Computed values

formula	space group	case	functional	remark	result
Y5AsP3	Cmcm	-	hybrid DFT (HSE06)	-	net magnetic moment μ 0.00 μ_B/atom
thiospinel MgTi2S4	-	double counting: fixed, bands: r2scan, kelvin: 600	r2SCAN+DMFT at 600 K with a fixed double counting, paramagnetic	-	DMFT gap in the paramagnetic phase 0.0 eV; largest persistent on-site moment along one axis in the paramagnetic DMFT solution 0.60 μ_B; largest instantaneous local magnetic moment along one axis from DMFT 1.51 μ_B
K4Fe3GaO8	P-4	-	r2SCAN+U	-	net magnetic moment μ 0.00 μ_B/atom
Ru2VO7	P2/c	-	r2SCAN+rVV10	-	ρ_calc 5.87 g/cc; formation energy with respect to competing phases 13 meV/atom; cohesive energy 5.44 eV/atom; DOS(E_F) 0.13 per eV per atom
BaCo2GeO6	P2_1	-	r2SCAN+U	the magnetic order is undecided	net magnetic moment μ 0.40 μ_B/atom
ScSbN	Cmce	-	r2SCAN+rVV10	-	ρ_calc 5.53 g/cc; formation energy with respect to competing phases 75 meV/atom; cohesive energy 5.36 eV/atom; DOS(E_F) 0.07 per eV per atom
CsGa3Te8Cl12	R32	-	r2SCAN+rVV10	-	atomic volume 35.0 Å³/atom
Y11Sb5O28	Pm	-	DFT (r2SCAN)	-	formation enthalpy -3.09 eV/atom
Cu12Fe17RuO40	P-1	-	DFT (r2SCAN)	-	atomic volume 10.5 Å³/atom
In3Ti2N5	P3	-	DFT (r2SCAN)	-	atomic volume 13.7 Å³/atom
(100) VSI surface	Pnma	-	r2SCAN+rVV10	-	ionisation energy 5.44 eV
SrTe	P4/nmm	-	r2SCAN+rVV10	-	net magnetic moment μ 0.00 μ_B/atom
CuHfF2	P2	-	DFT (r2SCAN)	-	ρ_calc 9.07 g/cc; formation energy with respect to competing phases 126 meV/atom; cohesive energy 5.49 eV/atom; DOS(E_F) 0.17 per eV per atom
La2Ge2VN5	C2	-	DFT (r2SCAN)	-	net magnetic moment μ 0.00 μ_B/atom
Mn20Al3C6	C2	-	DFT (r2SCAN)	-	formation enthalpy -0.03 eV/atom
RbNaCoMnSe3	Cm	-	DFT (r2SCAN)	the magnetic order is undecided	net magnetic moment μ 0.29 μ_B/atom
BaMnSc2S5	P2_1/m	-	r2SCAN+U+rVV10	-	formation enthalpy -2.05 eV/atom
HfSnSe3	R3m	-	hybrid DFT (HSE06)	-	theoretical minimum direct energy gap 1.16 eV; theoretical E_gap with SO coupling 0.10 eV
Cu3NiO6	R3	-	hybrid DFT (HSE06)	-	atomic volume 9.2 Å³/atom
BiPtS3	P3	-	r2SCAN+rVV10	-	formation enthalpy -0.40 eV/atom
LiZnScN2	P3m1	-	DFT (r2SCAN)	-	atomic volume 10.2 Å³/atom
AgSbTeO6	Imma	-	r2SCANh	-	formation enthalpy -1.06 eV/atom
Na8ZnMn2O3F8	P3m1	-	r2SCAN+U	-	K_0 65 GPa
Re2BeSi3	Amm2	-	DFT (r2SCAN)	-	atomic volume 12.3 Å³/atom
MgTi3Se6	C2/m	-	r2SCAN+rVV10	the magnetic order is undecided	site magnetic moment (max.) 0.58 μ_B; magnetic polarization J 0.00 T; abs((N_↑ − N_↓)/(N_↑ + N_↓)) at E_F 0.00 %; energy by which FM order is favored over the best competing order -1 meV per magnetic atom
Sr3PtTe4	P2_1/m	-	DFT (r2SCAN)	-	net magnetic moment μ 0.00 μ_B/atom
Zn3Be2SiP2Se4	Cm	-	hybrid DFT (HSE06)	-	theoretical minimum direct energy gap 2.97 eV
AgCuFeAlTe4	Pmm2	-	r2SCAN+rVV10	-	net magnetic moment μ 0.00 μ_B/atom
RuAl2Si	Cmcm	-	DFT (r2SCAN)	-	ρ_calc 5.24 g/cc; formation energy with respect to competing phases 206 meV/atom; cohesive energy 4.91 eV/atom; DOS(E_F) 0.26 per eV per atom
ThVO4	I41/amd	-	hybrid DFT (HSE06)	-	theoretical minimum direct energy gap 2.55 eV; ρ_calc 6.62 g/cc; formation energy with respect to competing phases 9 meV/atom
YAu3O6	Pmmn	-	r2SCAN+rVV10	-	atomic volume 13.9 Å³/atom
Fe2HfO5	Cmcm	-	DFT (r2SCAN)	-	net magnetic moment μ 0.00 μ_B/atom